## L12 Ir<sub>3</sub>Nb, (311) surface plane, film thickness 7.0 Å
SCAN+rVV10 results
work function: 4.84 eV